Compound	Symmetry	System	Method	Remark	Result
ordered Cd0.5Hg0.5S	No. 156	[0001] axis strained uniaxially by +2%	HSE06@PBE	-	theoretical band-gap energy 1.1 eV
TiTaSi4	No. 38	-	GGA-PBEsol	-	average DOS within approximately ±0.2 eV of the Fermi level 0.433 states/eV per atom
Ti2HfPb3O9	No. 65	-	r²SCAN	doubtful	m_e* 0.79 m_e
rhenium ditelluride (ReTe2)	-	2D form	LDA	-	lowest zone-center optical phonon frequency (negative if imaginary) 124.0 cm-1